First-principles data

compound; symmetry; functional; a-axis lattice constant [Å]; cell parameter along the b axis [Å]; c-axis length [Å]; calculated density [g/cc]; average nearest-neighbor distance ⟨dNN⟩ [Å]; distance from indium to the closest atom in its first coordination shell [Å]
GdY2Ag3In3; Amm2; PBEsol; 4.008; 13.26; 7.653; 8.188; 2.910; 2.811